1. Pb4Se3Te (Cmmm): DFT-r2SCAN cell length a 8.853 Å, length of lattice vector b 12.55 Å, length of lattice vector c 4.436 Å
2. Mg3Sc3Rh2 (P-62m), Hf substituting for Sc, 1 in 9: DFT-r2SCAN cell length a 7.551 Å, length of lattice vector c 3.209 Å, average nearest-neighbor distance at the 12-coordinate dopant site 3.022 Å, relative change in mean atomic volume -0.116 %